Computed values

| Crystal | Space group | Method | Density of states within about 0.2 eV of the Fermi level [states/eV per atom] | Mean Fermi velocity [10⁵ m/s] | Shear modulus (Hill average) [GPa] | Young's modulus (Hill average) [GPa] | Poisson's ratio (Hill average) | Longitudinal speed of sound in a polycrystal [km/s] |
|---|---|---|---|---|---|---|---|---|
| TaTiN2 | Imm2 | optB88-vdW | 0.681 | 2.426 | 193.7 | 478.0 | 0.234 | 7.385 |